{"formula": "monoclinic NbHfMgC", "sg": "P2/m", "xc": "r²SCAN+SOC", "density of states within about 0.2 eV of the Fermi level [states/eV per atom]": 0.610}
{"formula": "trigonal Sn2AgAuNi", "sg": "P3m1", "case": "constrained to the PdAuAgSn2 lattice", "xc": "GGA-PBEsol", "density of states within about 0.2 eV of the Fermi level [states/eV per atom]": 0.340}
{"formula": "TiPd3", "sg": "Pmmn", "case": "+3% biaxial strain in the (001) plane, other dimensions held", "xc": "r²SCAN", "remark": "doubtful: the average over energy may be far from the value at the Fermi level itself, and can even change the other way", "density of states within about 0.2 eV of the Fermi level [states/eV per atom]": 0.538}
{"formula": "Zr2Ta2NbCo", "sg": "C2/m", "xc": "LDA (VWN)", "remark": "doubtful: the average over energy may be far from the value at the Fermi level itself, and can even change the other way", "density of states within about 0.2 eV of the Fermi level [states/eV per atom]": 0.814}
{"formula": "monoclinic AlIn4N3As2", "sg": "Cm", "case": "constrained to the In4AlN3P2 lattice", "xc": "HISS", "density of states within about 0.2 eV of the Fermi level [states/eV per atom]": 0.028}
{"formula": "trigonal RhIrBaO6", "sg": "P312", "case": "under an applied pressure of 4 GPa", "xc": "GGA-PBEsol", "remark": "doubtful: the average over energy may be far from the value at the Fermi level itself, and can even change the other way", "density of states within about 0.2 eV of the Fermi level [states/eV per atom]": 0.640}
{"formula": "rhombohedral InB4P3As2", "sg": "R3m", "xc": "HSE", "density of states within about 0.2 eV of the Fermi level [states/eV per atom]": 0.116}
{"formula": "monoclinic NbTaPtTe6", "sg": "Cm", "case": "(001) plane strained biaxially by +1.5%", "xc": "vdW-DF-C09", "density of states within about 0.2 eV of the Fermi level [states/eV per atom]": 0.275}
{"formula": "tetragonal Nb7V", "sg": "P4/mmm", "xc": "vdW-DF-cx", "density of states within about 0.2 eV of the Fermi level [states/eV per atom]": 1.620}
{"formula": "orthorhombic W2TaBC", "sg": "Pmc2_1", "xc": "DFT-LDA", "density of states within about 0.2 eV of the Fermi level [states/eV per atom]": 0.486}
{"formula": "Cr2Co", "sg": "Fd-3m", "xc": "DFT-LDA", "density of states within about 0.2 eV of the Fermi level [states/eV per atom]": 1.084}
{"formula": "cubic AuHf3N", "sg": "Pm-3m", "case": "(110) plane strained biaxially by -1%", "xc": "r²SCAN+D3(BJ)-ATM", "density of states within about 0.2 eV of the Fermi level [states/eV per atom]": 0.498, "energy relative to the unstrained cell [meV/atom]": 3.395, "mean in-plane stress, positive in tension [GPa]": -3.340}
{"formula": "cubic Pd6In2B", "sg": "Fm-3m", "xc": "r²SCAN", "density of states within about 0.2 eV of the Fermi level [states/eV per atom]": 0.377, "shear modulus (Hill average) [GPa]": 34.12, "Young's modulus (Hill average) [GPa]": 95.63, "elastic constant C11 [GPa]": 199.6, "elastic constant C12 [GPa]": 142.9, "elastic constant C44 [GPa]": 38.59}
{"formula": "tetragonal Co3PtZr2Si4", "sg": "P-4m2", "xc": "SCAN", "density of states within about 0.2 eV of the Fermi level [states/eV per atom]": 0.438}
{"formula": "orthorhombic Sn2AgSe3", "sg": "Immm", "xc": "GGA-PBEsol", "density of states within about 0.2 eV of the Fermi level [states/eV per atom]": 0.342}
{"formula": "cubic Ta6GeSb", "sg": "Pm-3", "xc": "DFT-LDA", "density of states within about 0.2 eV of the Fermi level [states/eV per atom]": 0.906}
{"formula": "tetragonal ordered Ag2Te0.5S2.5", "sg": "I4/m", "case": "under an applied pressure of 2.5 GPa", "xc": "r²SCAN", "density of states within about 0.2 eV of the Fermi level [states/eV per atom]": 0.447}
{"formula": "beta-MoB", "sg": "Cmcm", "case": "+1.6% uniaxial strain along [010], other dimensions held", "xc": "AM05", "remark": "doubtful: the k-mesh, or the interpolation on it, may be too coarse", "density of states within about 0.2 eV of the Fermi level [states/eV per atom]": 0.481, "mean Fermi velocity [10⁵ m/s]": 5.558}
{"formula": "hexagonal TiC (titanium carbide)", "sg": "P6_3/mmc", "xc": "r²SCAN", "density of states within about 0.2 eV of the Fermi level [states/eV per atom]": 0.238, "mean Fermi velocity [10⁵ m/s]": 4.438, "shear modulus (Hill average) [GPa]": 148.6, "Young's modulus (Hill average) [GPa]": 369.5, "energy relative to the rocksalt structure [meV/atom]": 448.9, "Poisson's ratio (Hill average)": 0.243, "expt.": "TiC (Fm-3m): shear modulus 184 GPa, Poisson's ratio 0.186; TiC (phase not stated): Young's modulus 450 GPa (fibre, tensile modulus)"}
{"formula": "monoclinic Sn2Pt3NiLa4", "sg": "Cm", "case": "(010) plane strained biaxially by +1%", "xc": "GGA-PBEsol", "density of states within about 0.2 eV of the Fermi level [states/eV per atom]": 0.670, "energy relative to the unstrained cell [meV/atom]": 1.503, "mean in-plane stress, positive in tension [GPa]": 1.027}
{"formula": "tetragonal InIr4Y2Ge3", "sg": "P-4m2", "xc": "DFT-LDA", "density of states within about 0.2 eV of the Fermi level [states/eV per atom]": 0.573}
{"formula": "tetragonal AuIr3Y4", "sg": "P4/mmm", "case": "uniaxial strain ε = +2% along [100]", "xc": "TM", "remark": "doubtful", "density of states within about 0.2 eV of the Fermi level [states/eV per atom]": 0.472}
{"formula": "HfCrIr6", "sg": "P4/mmm", "xc": "DFT-LDA", "density of states within about 0.2 eV of the Fermi level [states/eV per atom]": 0.647, "spin polarisation near the Fermi level [%]": 15.63, "shear modulus (Hill average) [GPa]": 207.1, "Young's modulus (Hill average) [GPa]": 517.8, "elastic constant C11 [GPa]": 625.0, "elastic constant C12 [GPa]": 150.0}
{"formula": "Heusler Co2MnGa", "sg": "Fm-3m", "xc": "DFT-LDA", "density of states within about 0.2 eV of the Fermi level [states/eV per atom]": 0.533, "mean Fermi velocity [10⁵ m/s]": 1.981, "spin polarisation near the Fermi level [%]": 83.05, "largest spin moment on one atom [μB]": 2.506, "energy relative to the P4/mmm (form 1) structure [meV/atom]": -68.46, "expt.": "ordered moment 3 μB (L21, for Mn)"}
{"formula": "tetragonal Co6MnTi", "sg": "P4/mmm", "case": "(001) plane strained biaxially by +0.5%", "xc": "DFT-LDA", "density of states within about 0.2 eV of the Fermi level [states/eV per atom]": 1.170, "spin polarisation near the Fermi level [%]": 21.73, "largest spin moment on one atom [μB]": 1.233}
{"formula": "orthorhombic Ti2WHfSi4", "sg": "Pmm2", "case": "under an applied pressure of 9 GPa", "xc": "GGA-PBEsol", "density of states within about 0.2 eV of the Fermi level [states/eV per atom]": 0.439}
{"formula": "rhombohedral BiInS2", "sg": "R-3m", "case": "(0001) plane strained biaxially by +1.6%", "xc": "GGA-PBEsol", "density of states within about 0.2 eV of the Fermi level [states/eV per atom]": 0.146, "energy relative to the unstrained cell [meV/atom]": 4.000, "mean in-plane stress, positive in tension [GPa]": 1.743}
{"formula": "monoclinic PtBa4OI2", "sg": "P2/m", "xc": "HSE", "density of states within about 0.2 eV of the Fermi level [states/eV per atom]": 0.260}
{"formula": "tetragonal Ga2MnMgCa", "sg": "P4/mmm", "xc": "GGA-PBEsol", "density of states within about 0.2 eV of the Fermi level [states/eV per atom]": 0.468, "spin polarisation near the Fermi level [%]": -47.98, "largest spin moment on one atom [μB]": 0.772}
{"formula": "cubic CrSc3N", "sg": "Pm-3m", "xc": "r²SCAN", "remark": "not the ground state", "density of states within about 0.2 eV of the Fermi level [states/eV per atom]": 0.530, "spin polarisation near the Fermi level [%]": -34.39, "shear modulus (Hill average) [GPa]": 69.60, "Young's modulus (Hill average) [GPa]": 170.3, "elastic constant C11 [GPa]": 186.1, "elastic constant C12 [GPa]": 61.06}
{"formula": "ScTaPt4Ga2", "sg": "P-6m2", "case": "on the lattice of ScTaNi4Ga2", "xc": "GGA-PBEsol", "density of states within about 0.2 eV of the Fermi level [states/eV per atom]": 0.365}
{"formula": "tetragonal In3AuSr", "sg": "I4mm", "xc": "r²SCAN", "density of states within about 0.2 eV of the Fermi level [states/eV per atom]": 0.370}